| formula | space group | case | method | remark | magnetization M [μB per atom] |
|---|---|---|---|---|---|
| Fe₅Al₆ | Immm | (001)-oriented surface, 5.9 Å thick film | DFT (PBEsol) | - | 0.52 |
| V2MnPd6 | C2/m | - | DFT (PBEsol) | doubtful | 0.26 |
| Co₃Cu | R3̄m | (112̄0)-oriented surface, 4.9 Å thick film | r2SCAN+rVV10 | - | 1.42 |
| double perovskite La₂FeCoO₆ | R3̄ | (112̄0)-oriented surface, 10.9 Å thick film | DFT (PBEsol) | - | 0.52 |
| CoPtNiAl | R3m | (112̄0)-oriented surface, 5.4 Å thick film | DFT (PBEsol) | - | 0.54 |
| Mg₂MnI₆ | P3̄1m | - | DFT (PBEsol) | - | 0.56 |
| double perovskite Ca₂CrSbO₆ | - | (010)-oriented surface, 8.3 Å thick film | HSE06 hybrid DFT | - | 0.17 |
| Fe₆ZrGe₄ | R3̄m | (0001)-oriented surface, 6.6 Å thick film | SOGGA | not the ground state | 1.34 |
| Cs₂NaFeH₆ | P3̄m1 | - | HSEsol | - | 0.10 |
| Mn₂FeNi₂ | C2/m | - | BEEF-vdW | - | 0.69 |
| WCo₂Ni | I4̄m2 | (100)-oriented surface, 3.5 Å thick film | HSE06 hybrid DFT | - | 1.00 |
| ilmenite NiTiO3 | R-3 | (11-20) surface, 7.5 Å film | DFT (PBEsol) | not the ground state | 0.40 |
| Rh₂CoSn | I4/mmm | (100)-oriented surface, 4.0 Å thick film | DFT-LDA | - | 0.66 |
| VGeSb | - | (100) thin film, ≈7-Å-thick layer with the outermost V substituted by Nb, indices in the ordered crystal's lattice basis | HSE06 hybrid DFT | - | 0.31 |
| V₂AgO₆ | P1̄ | (100)-oriented surface, 3.5 Å thick film | HSE06 hybrid DFT | doubtful | 0.11 |
| Pu₂Pt | Pnma | - | r2SCAN meta-GGA | - | 3.86 |
| SmTlSe₂ | R3̄m | (112̄0)-oriented surface, 4.2 Å thick film | HSE06 hybrid DFT | - | 1.25 |
| RuCoNi2 | P-6m2 | (11-20) surface, 7.6 Å film | HSE06 hybrid DFT | doubtful: the run may have ended in a false, metastable or unconverged electronic or spin state | 1.27 |
| Mn₂FeCo | R3m | (112̄0)-oriented surface, 3.6 Å thick film | r2SCAN meta-GGA | - | 3.22 |
| EuHfS₃ | Pnma | - | r2SCAN meta-GGA | - | 1.39 |
| GdFeO3-type YVO₃ | - | (100)-oriented surface, 5.6 Å thick film | r2SCAN meta-GGA | - | 0.40 |
| ZrMn6AlInSn4 | P-6m2 | - | BEEF-vdW | - | 1.11 |
| FePt3Au2 | C2/m | - | DFT (PBEsol) | - | 0.63 |
| Ti₂FeCoSb₂ | I4̄2d | (110)-oriented surface, 6.2 Å thick film | DFT (PBEsol) | - | 0.18 |